Calculated properties

Crystal; Symmetry; System; Functional; Remark; Result
YHf5N6; C2/m, no. 12; -; PET-OMat-S (machine-learned potential); -; "shear modulus (Hill average) 143.3 GPa; Young's modulus (Hill average) 357.2 GPa; Poisson's ratio (Hill average) 0.246; longitudinal speed of sound in a polycrystal 5.898 km/s; transverse speed of sound in a polycrystal 3.422 km/s; elastic Debye temperature 493.2 K"
LaTl5S4; C2/m, no. 12; (100) surface plane, d_slab = 16.6 Å; HISS; -; electron affinity 3.53 eV
Tl2Cu2HfSe4; C2/m, no. 12; (010) surface plane, d_slab = 7.7 Å; hybrid DFT (HSE06); -; ionization potential 5.61 eV
TaPt; Cmcm, no. 63; -; DFT (PBEsol); -; formation energy -0.55 eV per atom
ZrCo4Ge6; I-42m, no. 121; (001) surface plane, d_slab = 8.5 Å; DFT (PBEsol); -; density of states within about 0.2 eV of the Fermi level 0.533 states/eV per atom
Rh3In; I4/mmm, no. 139; -; DFT (r2SCAN); -; "lattice constant a 3.955 Å; lattice constant c 7.703 Å; density 11.67 g/cm³; mean distance to the nearest neighbour 2.760 Å; shortest distance between two atoms 2.760 Å"
AuSn2Sb; R3m, no. 160; -; MACE-MPA-0 (machine-learned potential); -; formation energy -0.05 eV per atom
RhNi4Cu4; I4/mmm, no. 139; (001) surface plane, d_slab = 5.3 Å; DFT (PBEsol); -; surface energy 2.35 J/m²
SrCa2LaIr; P2/m, no. 10; Pt-on-Ir substitution, site fraction 1/6; WC; -; density of states within about 0.4 eV of the Fermi level 0.759 states/eV per atom
TiTa2C2; C2/c, no. 15; B-on-C substitution, site fraction 1/12; MACE-MPA-0 (machine-learned potential); -; substitution energy 0.78 eV
Bi2O2Te; I4/mmm, no. 139; Fe-on-Bi substitution, site fraction 1/10; DFT (PBEsol); -; "lattice constant a 3.929 Å; lattice constant c 12.68 Å; mean distance from the doped site to its 4 nearest neighbours 1.995 Å; change in volume per atom -1.474 %"
pyrite-type PdSe2; -; -; WC; -; density of states within about 0.4 eV of the Fermi level 0.593 states/eV per atom
In4Al2P3As3; Pmm2; S substituting for P (site 2 of 3), 1 in 6; DFT (LDA); -; "calculated widest gap near the Fermi level 0.255 eV; calculated gap between filled and empty levels 0.000 eV"
Ga2AlPSb2; Cm, no. 8; As-on-Sb substitution, site fraction 1/10; DD-RSH-CAM; -; "calculated widest gap near the Fermi level 1.286 eV; calculated gap between filled and empty levels 1.286 eV"
MgAu2Bi; P4/mmm, no. 123; (110) surface plane, d_slab = 4.8 Å; r²SCAN+D4; doubtful: it includes the strain energy of another functional's geometry; surface energy 0.75 J/m²
BaSrSI2; P1; -; HSE06+D3; -; volume 40.6 Å³ per atom